Simulation summary

r²SCAN+rVV10 run on CsScTe3Zn (Cmcm) finished: m_h* (∥ a) = 0.17 m0, hole mass parallel to the c-axis = 0.78 m0, m_h* (∥ b) = 3.2 m0